Computed values

Zr4LiC2Bi [No. 187]
functional: r2SCAN
reflectance R at λ = 589 nm: 48.51 %
optical constant n at 589 nm: 2.269
Im(ñ) at 589 nm: 2.635
optical constant n at 193 nm: 1.644
Im(ñ) at 193 nm: 1.921

BaLaTi2N5 [No. 123], uniaxial strain ε = +1% along [001]
functional: r2SCAN
reflectance R at λ = 589 nm: 21.34 %
optical constant n at 589 nm: 2.544
Im(ñ) at 589 nm: 0.614
optical constant n at 193 nm: 1.957
Im(ñ) at 193 nm: 1.271

YFeIn5 [P4/mmm]
functional: r2SCAN
remark: not the ground state
reflectance R at λ = 589 nm: 60.32 %
optical constant n at 589 nm: 3.472
Im(ñ) at 589 nm: 3.873
optical constant n at 193 nm: 0.728
Im(ñ) at 193 nm: 2.216

IrRh2Pt12 [No. 87], at p = 20 GPa
functional: TPSS
reflectance R at λ = 589 nm: 78.34 %
Im(ñ) at 589 nm: 5.413
optical constant n at 193 nm: 1.027
Im(ñ) at 193 nm: 1.451

CoPt2Ni3Si6 [P4mm], +1% uniaxial strain along [110], other dimensions held
functional: r2SCAN
reflectance R at λ = 589 nm: 51.21 %
optical constant n at 589 nm: 3.474
Im(ñ) at 589 nm: 2.909
optical constant n at 193 nm: 1.974
Im(ñ) at 193 nm: 2.497

HfTiP [No. 189]
functional: rMS-RPBEl
reflectance R at λ = 589 nm: 62.31 %
optical constant n at 589 nm: 2.950
Im(ñ) at 589 nm: 3.963
optical constant n at 193 nm: 2.210
Im(ñ) at 193 nm: 2.286

ZrNbPt2Pd4 [P4/mmm]
functional: TM
reflectance R at λ = 589 nm: 61.77 %
optical constant n at 589 nm: 5.131
Im(ñ) at 589 nm: 4.011
optical constant n at 193 nm: 1.113
Im(ñ) at 193 nm: 2.013

SrIrIn2 [No. 63]
functional: PBEsol
reflectance R at λ = 589 nm: 49.45 %
optical constant n at 589 nm: 2.687
Im(ñ) at 589 nm: 2.769
optical constant n at 193 nm: 1.234
Im(ñ) at 193 nm: 1.821